Computed values

H12CuSnN2O6 (#2), -1.5% biaxial strain in the (100) plane by rev-vdW-DF2 → max. atomic spin moment ms 0.579 μB, strain energy Es 1.406 meV/atom, average in-plane stress (σxx + σyy)/2 (tensile > 0) -1.495 GPa